{"compound": "gaseous AlCl3(PMe3)", "system": "name: trichloro(trimethylphosphine)aluminium", "method": "r²SCAN-D4//ωB97X-D3(BJ)", "remark": "not checked against measurements", "vertical ionization energy [eV]": 9.45, "ionization energy (adiabatic) [eV]": 8.86}